Formula & Space group & System & Functional & Remark & ¹¹B Fermi contact term A$_{iso}$ [MHz] & b(¹¹B) (A∥ = a + 2b) [MHz] & C$_{Q}$(¹¹B) [MHz] & Voronoi spin population of the atom [electrons] \\
\hline
BN & No. 216 & carbon dopant on a boron site neighboring hydrogen in an interstitial position (C$_{B}$–H$_{i}$), charge -1, spin 1/2, about Cs symmetry, nucleus: B with 4 N at 1.53 to 1.57 Å, 2.21 Å from the atom with the most spin, mean of 2 alike & PBEsol on HSE06 geometries & this charge is never the stable one & 3.88 & 1.05 & -0.22 & 0.011 \\